Simulation summary

Calculations on a-Ti0.50Si0.50/Si (contact sample 10, dopant: Sb_Si, plane 2, site 2, NN: 4 Si) with r2SCAN meta-GGA yield an extra volume due to the impurity atom of 7.43 Å³, a residual energy after dopant removal of 0.00071 eV and a magnitude of the residual volume change after removing the dopant of 0.022 Å³.